Computed values

r2SCAN run on (010) Eu2Rh5B4 surface (Fmmm, No. 69), half a plane of Eu2Rh termination above 2 B finished: surface energy = 1.61 J/m²
r2SCAN run on (11-20) ordered Mg0.5Hg0.5S surface (R3m, No. 160), MgHgS2 termination above MgHgS2 finished: surface energy = 0.44 J/m²
r2SCAN run on (100) Cu2IrO5 surface (C2/c, No. 15), O termination above Cu finished: surface energy = 0.76 J/m²
r2SCAN run on (110) ZrAs surface (Fm-3m, No. 225), half a plane of ZrAs termination above ZrAs finished: surface energy = 1.08 J/m²
r2SCAN+rVV10 run on (0001) EuAuSb surface (P6_3/mmc, No. 194), half a plane of Eu termination above AuSb finished: surface energy = 1.00 J/m²
r2SCAN+rVV10 run on BaIrSi (P4/nmm), (001) surface, ending in Ba over Si finished: surface energy = 0.32 J/m²
r2SCAN run on (10-1) Ba2Cu2ThS5 surface (C2/m, No. 12), half a plane of Cu termination above S and S finished: surface energy = 0.39 J/m²
r2SCAN run on (001) ScAu3 surface (Pmmn, No. 59), 2 Au termination above ScAu finished: surface energy = 1.12 J/m²
r2SCAN run on (010) BaNi2Si surface (Pmmn, No. 59), Ni termination above BaSi finished: surface energy = 1.27 J/m²
r2SCAN run on (010) Ruddlesden–Popper La4Co3O10 surface (P2_1/c, No. 14), half a plane of O termination above O, pattern: 2 of 2 that end so finished: surface energy = 1.29 J/m²
r2SCAN run on (0001) Ca3Mg2Cu2As4 surface (P-3m1, No. 164), Mg termination above As finished: surface energy = 0.70 J/m²
r2SCAN+rVV10 run on (001) Cu2ZnSnTe2Se2 surface (C2, No. 5), half a plane of Zn termination above Te finished: surface energy = 0.59 J/m²
r2SCAN run on YWN2 (Pnma), (112) surface, ending in N over N and YW finished: surface energy = 1.90 J/m²
r2SCAN run on (0001) Sc4PdAgZn2 surface (R-3m, No. 166), half a plane of Ag termination above Sc finished: surface energy = 1.40 J/m²
r2SCAN run on (10-12) ZnSbAsO6 surface (P-31c, No. 163), 2 O termination above O finished: surface energy = 0.94 J/m²
r2SCAN run on (110) Hf3Ge surface (P4_2/n, No. 86), 2 Hf termination above HfGe finished: surface energy = 1.88 J/m²